formula, system, method, remark, result
bare ZnO(10-10) in the wurtzite structure, "ordered monolayer of the thiol C6HF5S (R-SH → RS* + H*, R = pentafluorophenyl, H* on a surface anion)", r2SCAN+rVV10 on rev-vdW-DF2 geometries, this kind of calculation missed its lab check, SAM packing density with the lowest energy per adsorbate (2.39 vs 2.98 vs 3.98) 2.98 molecules/nm²
reaction Ru(C2H5)Cp(CO)2* → Ru(C2H5)(CO)2* + (Cp)* on Ru(10-11), -, r2SCAN+rVV10//rev-vdW-DF2, this method puts whole depositions too far uphill, reaction energy with each species adsorbed separately -1.71 eV
hydroxylated (101) face of α-cristobalite (SiO2) bearing 4.9 Q³ silanols per nm², "etch step (*NH)Si(CH3)3 + HF(g) → *NH2 + SiF(CH3)3(g) (HF breaking the last Si-N back bond), 1.63 nm² slab model", r2SCAN+rVV10, a proton is already shared or passed in the adsorbed state, ZPE correction to the reactant adsorption energy 0.09 eV
(NH2 + H)/Si(100)-(2×1) with one pair on every dimer and all pairs oriented alike along the row, "band of the symmetric N-H stretch of NH2 bonded to Si (3 modes per cell) at the reacting site before the step N-H* + SiMe3(NMe2) → N-SiMe3* + HNMe2, A_cell = 1.2 nm²", rev-vdW-DF2, not checked against measurements, per-cell infrared absorption intensity for light polarized normal to the surface 8.6 km/mol